crystal  case  method  remark  result
In(C6H5O7)(OH)(H2O)2⁻ (aq)  distorted octahedral, singlet, ligand bound by 1 alcohol OH and 2 carboxyl O, protonated at coordinated alcohol O; ligand, in any protonation state: citrate  B3LYP-D4/C-PCM with no outer waters  -  shortest bond length from In to the ligand's carboxyl O 2.174 Å; longest bond length from In to the ligand's carboxyl O 2.185 Å; bond length from In to the ligand's alcohol OH 2.218 Å; bond length from In to hydroxide 2.048 Å; shortest bond length from In to water 2.270 Å; longest bond length from In to water 2.294 Å
neutral complex [In(C3H2O4)(OH)(H2O)3] in water  octahedral, singlet, ligand bound by 2 carboxyl O; ligand, in any protonation state: malonate  B3LYP-D4/C-PCM with no outer waters  -  shortest bond length from In to the ligand's carboxyl O 2.142 Å; longest bond length from In to the ligand's carboxyl O 2.156 Å; bond length from In to hydroxide 2.053 Å; shortest bond length from In to water 2.289 Å; longest bond length from In to water 2.294 Å
In(C3H2O4)2(H2O)2⁻ (aq)  octahedral, singlet, ligand bound by 4 carboxyl O; ligand, in any protonation state: malonate  B3LYP-D4/C-PCM with no outer waters  a structure keeps a stray imaginary mode  shortest bond length from In to the ligand's carboxyl O 2.139 Å; longest bond length from In to the ligand's carboxyl O 2.154 Å; bond length from In to water 2.266 Å